Computed values

* Ti2AgIn in P4mm, under uniaxial strain of -1% in the [100] direction: PET-OMat-S (machine-learned potential) elastic strain energy 0.128 meV/atom, axial stress under uniaxial loading (tensile positive) -0.198 GPa
* ordered Hf0.25Ti0.25Zr0.5O2 in I-42m, biaxially strained by +1.5% in the (110) plane, cell otherwise fixed: PET-OMat-S (machine-learned potential) elastic strain energy 5.615 meV/atom, average in-plane stress (tensile positive) 5.101 GPa